Computed values

4-layer stack of BN in Ab Ca Bc Cb stacking, bottom-up stacking notation, uppercase anions by r2SCAN+rVV10 (remark: not checked against measurements) => E_VBM relative to the top-surface vacuum level, at k = Γ + 0.95(K − Γ) -6.094 eV, layer-projected weight of the valence band maximum (VBM) on layer 1 from the bottom 0.00 %, layer-projected weight of the valence band maximum (VBM) on layer 2 from the bottom 1 %, layer-projected weight of the valence band maximum (VBM) on layer 3 from the bottom 38 %, layer-projected weight of the valence band maximum (VBM) on layer 4 from the bottom 61 %, E_CBM(M) − E_vac (top side) -1.280 eV
alpha-quartz silicon(IV) oxide (space group #154), F_O–V_Si pair, charge -3, atom: F with 1 Si at 1.58 Å, part of the defect by r2SCAN => F Bader charge q (ground state) -0.84 e
Ga(NH2)2⁺ → NH2⁺ + Ga(NH2) (gas phase) by ωB97M-V//ωB97X-D3(BJ) (remark: not checked against measurements) => reaction energy for dissociation at 0 K 6.09 eV
HfO2 film on the Si(001) substrate, Si atom (bonded to 1 O at 1.70 Å and 2 Si at 2.38 to 2.39 Å; 0.0 Å from the defect's centre; 0.3 Å into the Si from the interface) at a Si dangling bond (backed by two Si and one O) (charge -1; 0.3 Å into the Si from the interface) in a stack by PBEsol ΔSCF on HSE06 geometries (remark: atoms' shifts narrowly missed their lab check; one small model of the interface; the frozen core made Si's shifts 12% too large in test molecules) => Si 2p XPS chemical shift from the mean binding energy inside the defect-free silicon -0.44 eV, initial-state component of the Si 2p binding-energy shift, referenced to the average peak position inside the pristine silicon -0.60 eV, final-state contribution to the Si 2p core-level shift relative to the mean line inside defect-free Si 0.16 eV
Ir(111) slab, initially bare, with Br surface coverage of 5.2 atoms per square nanometre, 0.76 nm^2 surface supercell by r2SCAN+rVV10 => ⟨Q_Bader⟩ for added Br bound to 3 Ir at an fcc site -0.26 e, average Br-Ir bond length for added Br at an fcc hollow site bonded to 3 Ir 2.635 Å
4H-SiC (P63mc) with Sb on 1.56% of the C sites (7.6×10²⁰ cm⁻³), periodic array of neutral dopants, site beside 4 Si (hexagonal), at the undoped r2SCAN lattice, site symmetry 3m, no spin-orbit coupling by HSE06 on r2SCAN geometries (remark: not checked against measurements; another form is close in energy, and other methods may prefer it; the valence band edge is ill-defined) => theoretical center of gravity of the in-gap impurity band relative to the valence-band maximum 0.23 eV, theoretical lower edge of the impurity band (IB) in the bandgap relative to EV 0.21 eV, theoretical energy above the VBM of the top of the impurity band in the bandgap 0.34 eV, in-gap impurity band filling 100 %, Sb-projected weight of the in-gap impurity band 27 %, projection of the in-gap impurity band onto the atoms adjacent to Sb 10 %
dissociative electron ionisation of an isolated NbF5(C2H4) molecule giving neutral NbF4(C2H4), F⁺ and 2 outgoing electrons by r2SCAN-D4//ωB97X-D3(BJ) (remark: not checked against measurements) => Eth (thermochemical, 0 K) 22.72 eV
amorphous ternary oxide containing gallium and zinc in a mole ratio of 1 to 5, Zn atom (bonded to 5 O; 3.66 Å from the defect) at interstitial H (charge -1; as H on metal; nearest metals Zn at 1.6 Å, Zn at 1.7 Å, Zn at 2.2 Å, Zn at 2.8 Å and Zn at 3.2 Å) by r2SCAN (remark: such values missed their lab check; a learned potential made the glass; usually not the lowest form at this charge; includes a lasting rearrangement of the glass) => zinc-67 quadrupolar coupling C_Q -18.5 MHz, quadrupolar asymmetry parameter ηQ 0.81